Calculated properties

When triclinic C32H26CoF6N4O6 (space group #2) is calculated with r²SCAN+rVV10, the number of electrons in occupied 2p states per N atom is 3.2, the normalized first moment of the occupied N 2p projected density of states about the VBM is -6.23 eV, the number of electrons in occupied 1s states per H atom is 0.6, the normalized first moment of the occupied H 1s projected density of states about the VBM is -7.37 eV, the number of electrons in occupied 3d states per Co atom is 7.2 and the normalized first moment of the occupied Co 3d projected density of states about the VBM is -1.82 eV.
When Y3BBi (space group Pm-3m) is calculated with r²SCAN+rVV10, the number of electrons in occupied 4d states per Y atom is 2.0, the EF-referenced center of mass of the occupied Y 4d partial DOS is -2.18 eV, the number of electrons in occupied 2p states per B atom is 2.6, the EF-referenced center of mass of the occupied B 2p partial DOS is -1.70 eV, the number of electrons in occupied 6s states per Bi atom is 1.6 and the EF-referenced center of mass of the occupied Bi 6s partial DOS is -11.53 eV.
When monoclinic Y2Nb4Al3N3 (yttrium niobium aluminum nitride) (space group #15) is calculated with DFT (r2SCAN), the number of electrons in occupied 4d states per Y atom is 1.9, the EF-referenced center of mass of the occupied Y 4d partial DOS is -2.70 eV, the number of electrons in occupied 4d states per Nb atom is 3.9, the EF-referenced center of mass of the occupied Nb 4d partial DOS is -2.95 eV, the number of electrons in occupied 3p states per Al atom is 2.3 and the EF-referenced center of mass of the occupied Al 3p partial DOS is -2.93 eV.
We ran DFT (r2SCAN) on Cd2ZnTeO6 (space group R3) and found that its number of electrons in occupied 5p states per Te atom is 1.2, its normalized first moment of the occupied Te 5p projected density of states about the VBM is -5.34 eV, its number of electrons in occupied 2p states per O atom is 5.2 and its normalized first moment of the occupied O 2p projected density of states about the VBM is -2.43 eV.
When tetragonal Pd6GaTe (palladium gallium telluride) (space group #123) is calculated with DFT (r2SCAN), the number of electrons in occupied 5s states per Te atom is 1.8, the EF-referenced center of mass of the occupied Te 5s partial DOS is -12.45 eV, the number of electrons in occupied 5p states per Te atom is 3.8 and the EF-referenced center of mass of the occupied Te 5p partial DOS is -5.47 eV.
When monoclinic In2ZrI4Cl2 (space group #12) is calculated with r²SCAN+rVV10, the number of electrons in occupied 5s states per In atom is 2.0, the normalized first moment of the occupied In 5s projected density of states about the VBM is -2.47 eV, the number of electrons in occupied 5p states per In atom is 0.9, the number of electrons in occupied 4d states per Zr atom is 2.6, the number of electrons in occupied 5p states per I atom is 5.2 and the normalized first moment of the occupied I 5p projected density of states about the VBM is -1.73 eV.
When tetragonal Y2Ru3Si5 (yttrium ruthenium silicide) (space group #128) is calculated with DFT (r2SCAN), the number of electrons in occupied 4d states per Y atom is 2.3, the EF-referenced center of mass of the occupied Y 4d partial DOS is -2.87 eV, the number of electrons in occupied 4d states per Ru atom is 7.5, the EF-referenced center of mass of the occupied Ru 4d partial DOS is -2.92 eV, the number of electrons in occupied 3p states per Si atom is 2.7 and the EF-referenced center of mass of the occupied Si 3p partial DOS is -3.94 eV.
We ran r²SCAN+U on trigonal RbNiAsF6 (space group #143) and found that its number of electrons in occupied 4p states per Rb atom is 6.0, its normalized first moment of the occupied Rb 4p projected density of states about the VBM is -8.27 eV, its number of electrons in occupied 3d states per Ni atom is 8.1, its normalized first moment of the occupied Ni 3d projected density of states about the VBM is -2.30 eV, its number of electrons in occupied 4s states per As atom is 1.7 and its normalized first moment of the occupied As 4s projected density of states about the VBM is -7.22 eV.
When monoclinic intermetallic Zr2In (space group #12) is calculated with DFT (r2SCAN), the number of electrons in occupied 4d states per Zr atom is 3.0, the EF-referenced center of mass of the occupied Zr 4d partial DOS is -1.49 eV, the number of electrons in occupied 5s states per In atom is 1.1, the EF-referenced center of mass of the occupied In 5s partial DOS is -6.10 eV, the number of electrons in occupied 5p states per In atom is 2.3 and the EF-referenced center of mass of the occupied In 5p partial DOS is -2.56 eV.
We ran r²SCAN+rVV10 on tetragonal Cd4BeTe5 (cadmium beryllium telluride) (space group #82) and found that its number of electrons in occupied 4d states per Cd atom is 10, its normalized first moment of the occupied Cd 4d projected density of states about the VBM is -8.34 eV, its number of electrons in occupied 5s states per Te atom is 1.8, its normalized first moment of the occupied Te 5s projected density of states about the VBM is -10.85 eV, its number of electrons in occupied 5p states per Te atom is 4.9 and its normalized first moment of the occupied Te 5p projected density of states about the VBM is -2.12 eV.
We ran DFT (r2SCAN) on triclinic CaZn2(AsO4)2 (space group #2) and found that its number of electrons in occupied 2p states per O atom is 5.1 and its normalized first moment of the occupied O 2p projected density of states about the VBM is -2.30 eV.
When orthorhombic Ca2MnGaO5 (calcium manganese gallium oxide) (space group #46) is calculated with r²SCAN+U, the number of electrons in occupied 3d states per Mn atom is 4.9, the EF-referenced center of mass of the occupied Mn 3d partial DOS is -4.07 eV, the number of electrons in occupied 4s states per Ga atom is 0.5, the EF-referenced center of mass of the occupied Ga 4s partial DOS is -6.93 eV, the number of electrons in occupied 4p states per Ga atom is 0.8 and the EF-referenced center of mass of the occupied Ga 4p partial DOS is -4.67 eV.
We ran DFT (r2SCAN) on hexagonal CuAuSb3 (copper gold antimonide) (space group #188) and found that its number of electrons in occupied 3d states per Cu atom is 9.7, its EF-referenced center of mass of the occupied Cu 3d partial DOS is -3.62 eV, its number of electrons in occupied 5d states per Au atom is 9.6, its EF-referenced center of mass of the occupied Au 5d partial DOS is -5.01 eV, its number of electrons in occupied 5s states per Sb atom is 1.9 and its EF-referenced center of mass of the occupied Sb 5s partial DOS is -9.13 eV.
When cubic intermetallic CoIrGaAl (space group #216) is calculated with DFT (r2SCAN), the number of electrons in occupied 4p states per Ga atom is 2.3, the EF-referenced center of mass of the occupied Ga 4p partial DOS is -4.79 eV, the number of electrons in occupied 3p states per Al atom is 2.2 and the EF-referenced center of mass of the occupied Al 3p partial DOS is -4.80 eV.
When hexagonal ZrBeGe (zirconium beryllium germanide) (space group #194) is calculated with DFT (r2SCAN), the number of electrons in occupied 4d states per Zr atom is 3.1, the EF-referenced center of mass of the occupied Zr 4d partial DOS is -2.58 eV, the number of electrons in occupied 4s states per Ge atom is 1.0, the EF-referenced center of mass of the occupied Ge 4s partial DOS is -10.20 eV, the number of electrons in occupied 4p states per Ge atom is 2.8 and the EF-referenced center of mass of the occupied Ge 4p partial DOS is -3.91 eV.
We ran DFT (r2SCAN) on monoclinic MnHC2O3 (space group #14) and found that its number of electrons in occupied 3d states per Mn atom is 5.2, its normalized first moment of the occupied Mn 3d projected density of states about the VBM is -2.06 eV, its number of electrons in occupied 1s states per H atom is 0.3, its normalized first moment of the occupied H 1s projected density of states about the VBM is -7.78 eV, its number of electrons in occupied 2p states per C atom is 2.2 and its normalized first moment of the occupied C 2p projected density of states about the VBM is -7.34 eV.
When monoclinic C20H10F2N2O2 (space group #14) is calculated with r²SCAN+rVV10, the number of electrons in occupied 2p states per C atom is 2.6, the normalized first moment of the occupied C 2p projected density of states about the VBM is -5.68 eV, the number of electrons in occupied 1s states per H atom is 0.6, the normalized first moment of the occupied H 1s projected density of states about the VBM is -6.82 eV, the number of electrons in occupied 2p states per O atom is 4.6 and the normalized first moment of the occupied O 2p projected density of states about the VBM is -3.70 eV.
When trigonal La3P2Te (space group #164) is calculated with r²SCAN+rVV10, the number of electrons in occupied 5d states per La atom is 2.0, the number of electrons in occupied 4f states per La atom is 0.2, the EF-referenced center of mass of the occupied La 4f partial DOS is -2.31 eV, the number of electrons in occupied 3p states per P atom is 3.8, the EF-referenced center of mass of the occupied P 3p partial DOS is -2.48 eV and the number of electrons in occupied 5s states per Te atom is 1.6.
We ran r²SCAN+U on triclinic Cu4Mg2V6O21 (copper magnesium vanadium oxide) (space group #1) and found that its number of electrons in occupied 3d states per Cu atom is 9.1, its normalized first moment of the occupied Cu 3d projected density of states about the VBM is -3.20 eV, its number of electrons in occupied 3d states per V atom is 2.9, its normalized first moment of the occupied V 3d projected density of states about the VBM is -3.46 eV, its number of electrons in occupied 2p states per O atom is 4.9 and its normalized first moment of the occupied O 2p projected density of states about the VBM is -2.58 eV.
When trigonal LiPbPuBr6 (lithium lead plutonium bromide) (space group #163) is calculated with r²SCAN+U, the number of electrons in occupied 4p states per Br atom is 5.4 and the normalized first moment of the occupied Br 4p projected density of states about the VBM is -1.98 eV.
We ran DFT (r2SCAN) on monoclinic Ho2Pt9Ge3 (holmium platinum germanide) (space group #15) and found that its number of electrons in occupied 5d states per Ho atom is 2.1, its EF-referenced center of mass of the occupied Ho 5d partial DOS is -3.66 eV, its number of electrons in occupied 5d states per Pt atom is 9.0, its EF-referenced center of mass of the occupied Pt 5d partial DOS is -3.69 eV, its number of electrons in occupied 4s states per Ge atom is 1.4 and its EF-referenced center of mass of the occupied Ge 4s partial DOS is -10.06 eV.
When Y4CSe3 (space group I4/mmm) is calculated with DFT (r2SCAN), the number of electrons in occupied 4d states per Y atom is 2.0, the number of electrons in occupied 2p states per C atom is 3.4, the EF-referenced center of mass of the occupied C 2p partial DOS is -2.22 eV, the number of electrons in occupied 4p states per Se atom is 4.6 and the EF-referenced center of mass of the occupied Se 4p partial DOS is -5.07 eV.
We ran r²SCAN+rVV10 on monoclinic Na4MgSi2Te6 (space group #5) and found that its number of electrons in occupied 3p states per Si atom is 2.5, its number of electrons in occupied 5s states per Te atom is 1.8, its normalized first moment of the occupied Te 5s projected density of states about the VBM is -10.21 eV, its number of electrons in occupied 5p states per Te atom is 4.8 and its normalized first moment of the occupied Te 5p projected density of states about the VBM is -1.57 eV.
When orthorhombic La2CeNiPt2Sn3 (space group #38) is calculated with DFT (r2SCAN), the number of electrons in occupied 5d states per La atom is 2.2, the EF-referenced center of mass of the occupied La 5d partial DOS is -2.85 eV, the number of electrons in occupied 4f states per La atom is 0.2, the EF-referenced center of mass of the occupied La 4f partial DOS is -2.18 eV, the number of electrons in occupied 5d states per Ce atom is 2.2 and the EF-referenced center of mass of the occupied Ce 5d partial DOS is -2.91 eV.
We ran DFT (r2SCAN) on hexagonal Sc10Sn3Te3 (scandium tin telluride) (space group #189) and found that its number of electrons in occupied 3d states per Sc atom is 2.0, its EF-referenced center of mass of the occupied Sc 3d partial DOS is -1.66 eV, its number of electrons in occupied 5s states per Sn atom is 1.4, its EF-referenced center of mass of the occupied Sn 5s partial DOS is -7.95 eV, its number of electrons in occupied 5p states per Sn atom is 3.4 and its EF-referenced center of mass of the occupied Sn 5p partial DOS is -2.49 eV.
We ran DFT (r2SCAN) on tetragonal Ba2YCu3O6 (space group P4/mmm) and found that its number of electrons in occupied 2p states per O atom is 5.2 and its normalized first moment of the occupied O 2p projected density of states about the VBM is -3.27 eV.
We ran DFT (r2SCAN) on hexagonal ZrCo3B2 (zirconium cobalt boride) (space group #191) and found that its number of electrons in occupied 4d states per Zr atom is 3.0, its EF-referenced center of mass of the occupied Zr 4d partial DOS is -3.02 eV, its number of electrons in occupied 3d states per Co atom is 7.8, its EF-referenced center of mass of the occupied Co 3d partial DOS is -2.32 eV, its number of electrons in occupied 2p states per B atom is 2.6 and its EF-referenced center of mass of the occupied B 2p partial DOS is -4.32 eV.
When Yb2Co3O8 (space group C2) is calculated with r²SCAN+U, the number of electrons in occupied 2p states per O atom is 4.9 and the normalized first moment of the occupied O 2p projected density of states about the VBM is -3.19 eV.
When LiPaAsO (space group P4/nmm) is calculated with DFT (r2SCAN), the number of electrons in occupied 6d states per Pa atom is 2.0, the EF-referenced center of mass of the occupied Pa 6d partial DOS is -5.30 eV, the number of electrons in occupied 5f states per Pa atom is 1.8, the EF-referenced center of mass of the occupied Pa 5f partial DOS is -1.93 eV, the number of electrons in occupied 4s states per As atom is 1.5 and the EF-referenced center of mass of the occupied As 4s partial DOS is -10.99 eV.
We ran DFT (r2SCAN) on monoclinic K2IrOs3O12 (potassium iridium osmium oxide) (space group #5) and found that its number of electrons in occupied 2p states per O atom is 4.8 and its EF-referenced center of mass of the occupied O 2p partial DOS is -4.38 eV.
When triclinic C12H17Cl2N2O3Re (space group #1) is calculated with r²SCAN+rVV10, the number of electrons in occupied 2p states per C atom is 2.7, the normalized first moment of the occupied C 2p projected density of states about the VBM is -5.54 eV, the number of electrons in occupied 2p states per O atom is 4.6, the normalized first moment of the occupied O 2p projected density of states about the VBM is -4.69 eV, the number of electrons in occupied 3p states per Cl atom is 5.5 and the normalized first moment of the occupied Cl 3p projected density of states about the VBM is -3.09 eV.
When tetragonal intermetallic Pd5InAl4 (space group #123) is calculated with DFT (r2SCAN), the number of electrons in occupied 4d states per Pd atom is 9.4, the EF-referenced center of mass of the occupied Pd 4d partial DOS is -3.97 eV, the number of electrons in occupied 5s states per In atom is 1.0, the EF-referenced center of mass of the occupied In 5s partial DOS is -6.80 eV, the number of electrons in occupied 5p states per In atom is 2.1 and the EF-referenced center of mass of the occupied In 5p partial DOS is -4.00 eV.